Simulation summary

formula	space group	case	method	remark	result
BaSb2P	C2/m	neutral Ba vacancy, 32-atom cell, from the pure elements	r2SCAN+SOC	doubtful: it includes the strain energy of another functional's geometry	formation energy E_f 4.3 eV
SrYLuF₈	C2	-	r²SCAN	-	absorption edge at α = 10 μm⁻¹ 8.676 eV; optical reflectance for 589 nm light 4.855 %; index of refraction at 589 nm 1.565; 589 nm extinction coefficient 0.000; index of refraction at 193 nm 1.694; 193 nm extinction coefficient 0.000
Ge₂Si₅	Cm	neutral vacant germanium site (site 1 of 4), silicon-rich, 42 atoms/cell	GGA-PBEsol	doubtful: it relaxed to a cell whose proportions differ from the given one's by over 8%	formation energy E_f 2.6 eV
TiVO3	R3c	Mn substituting for V, 1 in 8	r²SCAN	-	total spin magnetic moment of the cell 2 Bohr magnetons; largest on-site spin moment 4.356 Bohr magnetons